Simulation summary

We ran rev-vdW-DF2 on an ordered monolayer of the aminosilane C12H29NSi (O-H* + R-SiMe2(NMe2) → O-SiMe2R* + HNMe2, R = octyl) on Si(111), with one OH on each top Si atom (3.13 molecules per nm², 2 per cell) (remark: this kind of calculation missed its lab check; includes a rearrangement of the surface) and found that its d_SAM (top uncoated-surface atom to top adsorbate atom, excl. H) is 9.7 Å.

We ran r2SCAN meta-GGA on NbN in Fm-3m (uniaxial strain εzz, z ⊥ (110), εxx = εyy = εxy = 0) (remark: in r2SCAN the structure is unstable, or nearly so, even before it's strained) and found that its length of the most stretched Nb–N bond at 15% tensile strain is 2.377 Å, its length of the most stretched Nb–N bond at 18% tensile strain is 2.412 Å, its length of the most stretched Nb–N bond at 21% tensile strain is 2.448 Å, its length of the most stretched Nb–N bond at 24% tensile strain is 2.484 Å, its length of the most stretched Nb–N bond at 27% tensile strain is 2.521 Å and its length of the most stretched Nb–N bond at 30% tensile strain is 2.558 Å.